Formula  Symmetry  Case  Theory  Remark  Electron affinity [eV]  experimental value
ordered In0.5Ga0.5S0.25Se0.75  Cm  two-dimensional (2D) nanosheet, N = 2 layers  PBE+D3(BJ)  doubtful  4.34  -
Ga3As2Sb  P3m1  (11-20) surface, 8.4 Å thick layer  DFT-PBEsol  -  4.00  -
Al2O3  R3m  (11-20) surface, 7.5 Å thick layer  AM05  -  3.49  Al2O3 (phase not stated): electron affinity 1.35 eV
SnSSe  -  two-dimensional (2D) nanosheet  LAK  doubtful  4.87  -
ordered Hf0.5Zr0.5NI  R3m  two-dimensional (2D) nanosheet, N = 2 layers  PBE+D3(BJ)  doubtful  4.17  -
LiAuF6  R-3  (10-10) surface, 4.3 Å thick layer  DFT-PBEsol  -  7.52  -
ZrTiO4  P21  (001) surface, 5.1 Å film  vdW-DF-C09  -  1.76  -
SnPtTeSSe2  -  two-dimensional (2D) nanosheet  DFT-HSE06  doubtful  4.28  -
4H-Ge  P6_3/mmc  (0001) surface, H-terminated 13.3 Å slab  rSCAN  -  3.95  -
Tl2O  R-3m  two-dimensional (2D) nanosheet, N = 2 layers  r2SCAN+rVV10  -  3.93  -
SrZrO2  R3m  (11-20) surface, 5.4 Å thick layer  DFT-PBE  -  1.68  -
ordered HgSe0.8Te0.2  I-4m2  (100) surface, 6.6 Å thick layer  DFT-r2SCAN  -  4.55  -